beta-Si3N4, Al-H pair (Al(Si)–H(i)), charge 0, atom: N with 2 Si at 1.69 Å and 1 Al at 1.80 Å, 1.8 Å from the defect by r2SCAN ΔSCF (remark: such values missed their lab check) => nitrogen 1s core-electron binding energy minus its value at the same site in the defect-free lattice -0.80 eV, ΔEB(N 1s) relative to the perfect-crystal N site average -0.70 eV, initial-state contribution to the N 1s core-level shift relative to the same site in the perfect crystal -0.85 eV, final-state relaxation contribution to the N 1s BE shift from the perfect-lattice value at the same site 0.05 eV
cubic Ru-Al compound RuAl (Pm-3m), C atoms randomly occupying interstitial sites, 2.8 per 100 lattice sites by PBEsol => calculated density 7.95 g/cm^3, (V − V_perfect)/V_perfect at equal number of lattice sites (uncertainty ≥ 0.5 pp) 1.9 %
non-crystalline Ga-Zn oxide of metal composition Ga:Zn = 1:5, Ga atom (neighbours O at 1.84, 1.85 and 1.85 Å; nearest metal Zn at 3.13 Å; 1.65 Å from the defect) with the most spin in its sphere at an O vacancy (charge +1; the missing O was bonded to 2 Ga and 1 Zn; nearest metals Ga at 1.6 Å, Ga at 1.9 Å, Zn at 2.2 Å, Zn at 3.0 Å and Zn at 3.4 Å) by LAK on r2SCAN geometries (remark: not checked against measurements; a learned potential made the glass; the structure isn't a minimum in HSE06; the isotropic part lacks core polarization; this form is never the stable one in HSE06) => isotropic hyperfine parameter for ⁶⁹Ga 1065 MHz, principal value of A(⁶⁹Ga) with the smallest magnitude 1000 MHz, ⁶⁹Ga hyperfine principal value (intermediate in magnitude) 1004 MHz, principal value of A(⁶⁹Ga) with the largest magnitude 1190 MHz
surface reaction SiH2_ads → SiH_ads + H_ads on single-crystal W(110) by harmonic transition-state theory on rev-vdW-DF2 (remark: this method missed its lab check on barriers) => log10 of the forward rate constant in s⁻¹ at 200 °C 12.8, log10 of the forward rate constant in s⁻¹ at 300 °C 12.8, log10 of the forward rate constant in s⁻¹ at 400 °C 12.8, log10 of the backward rate constant in site⁻¹ s⁻¹ at 300 °C and unit coverages 9.3